Computed values

We ran HSE06 on r²SCAN geometries on a Zn atom (bonded to 3 O; 3.46 Å from the defect) at interstitial H (charge -1; as H on metal; nearest metals In at 1.7 Å, Zn at 3.0 Å, Ga at 3.2 Å, Zn at 3.4 Å and Zn at 3.5 Å) in melt-quenched amorphous InGaZnO4 (quench rate 270 K/ps) (remark: such values missed their lab check; a learned potential made the glass; usually not the lowest form at this charge) and found that its ⁶⁷Zn C_Q is 56.3 MHz.